Computed values

When rhodochrosite (MnCO3) in R-3c (+2% biaxial strain in the (10-10) plane) is calculated with MACE-MPA-0 (machine-learned potential), the strain energy is 3.947 meV atom⁻¹ and the average in-plane stress (σ<sub>xx</sub> + σ<sub>yy</sub>)/2 (tensile > 0) is 2.826 GPa.
We ran PET-OMat-S (machine-learned potential) on tetragonal Ni<sub>3</sub>Pd<sub>3</sub>CoMn in P4mm, no. 99 (-1% uniaxial deformation along [001]) and found that its strain energy is 0.450 meV atom⁻¹ and its σ (uniaxial, tension positive) is -1.091 GPa.
When monoclinic CdPb<sub>5</sub>Te<sub>6</sub> in C2/m, no. 12 (+2% uniaxial deformation along [100], cell otherwise fixed) is calculated with PET-MAD-S 1.6 (machine-learned potential), the strain energy is 2.607 meV atom⁻¹ and the σ (uniaxial, tension positive) is 1.200 GPa.
We ran CHGNet 0.3.0 (machine-learned potential) on hexagonal SrKCO<sub>3</sub>F in P-6m2, no. 187 (+3% uniaxial deformation along [0001]) and found that its strain energy is 3.276 meV atom⁻¹ and its σ (uniaxial, tension positive) is 2.018 GPa.